First-principles data

- copper indium oxide (P63/mmc), substitutional nitrogen on the oxygen site, with 6.25% nitrogen: DFT-LDA (remark: doubtful) net spin moment of the cell 1 μB
- R8 germanium, neutral vacancy (site 1 of 2), 32-site supercell, all Δμ = 0 relative to the elemental phases: GGA-PBE defect formation energy 1.22 eV